CdZnSn₂Te₄ (P3m1), 1/1 superlattice by r2SCAN+rVV10 -> volume 34.7 Å³/atom
MnLi₂Cl₄ (Cmmm) by SevenNet-l3i5 (machine-learned potential) -> bulk modulus 23 GPa
ordered TaSi₀.₅Ge₁.₅ (Amm2) by HISS -> volume 15.4 Å³/atom
GaFe₂ (P3̄m1) by PET-OMat-S (machine-learned potential) -> formation energy -0.11 eV/atom